## Si(110) with a monolayer of H (one on each outermost Si atom), etch step (*Si)(*SiH)2Si(OCH3) + HCl(g) → (*Si)(*SiH)SiCl(OCH3) + *SiH2 (HCl breaking the Si-Si chain bond), 1.25 nm² supercell
HSE06-D3(BJ)//r²SCAN+rVV10 results
remark: not checked against measurements
E$_{ads}$ of the reactant (negative if bound): -0.25 eV
product energy relative to the separated reactants: 0.26 eV

## the reactant complex of the gas-phase silylation Co(acac)2 + SiHCl3 → Co(SiCl3)(acac) + Hacac, quartet; Hacac: acetylacetone (enol), acac: acetylacetonate
ωB97M-V//ωB97X-D3(BJ) results
remark: not checked against measurements
ΔH(298 K) relative to separated reactants: -26.8 kJ/mol

## H adatom on the stepped Ir(211) surface, least strongly bound atom of the H adlayer (15.1 nm⁻², 11 per cell), lowest-energy site, other adatoms remaining on the surface
rev-vdW-DF2 results
vertical position of H above the clean surface's outermost atoms: 0.31 Å
distance between H and the closest Ir atom: 1.77 Å
distance between H and its nearest H neighbour in the adsorbed layer: 2.27 Å
Bader charge on H: -0.07 e

## Hf (P6$_{3}$/mmc, hexagonal), Na substitutional (NaHf)
r²SCAN results
local magnetic moment on Na: 0 Bohr magnetons
defect relaxation volume: 1.2 Å³
minimum Na-Hf distance: 3.16 Å